First-principles data

r²SCAN predicts that half-Heusler TiRhSb has a relative energy of the PbFCl-type form of 261 meV per atom.